DFT results

With rev-vdW-DF2, we obtain for Sn4Ge4Se7S5 (space group P1, triclinic) a volume of 26.5 Å^3/atom.

With MVS, we obtain for Mg4Zn3 (space group P6_3/m, hexagonal) a density of states N(E) averaged over approximately E_F ± 0.4 eV of 0.247 states/eV per atom.

Calculations on the (11-20) surface of HgAsP (space group R3m) (5.1 Å film) with LDA yield an ionisation energy of 4.69 eV.

Calculations on a Hf dopant on a Sc site (HfSc) (12-fold site) in Sc6ZnSb2 (space group P-62m, hexagonal) (doped with 5.56% hafnium) with SG4 yield a density of states N(E) averaged over approximately E_F ± 0.4 eV of 1.264 states/eV per atom.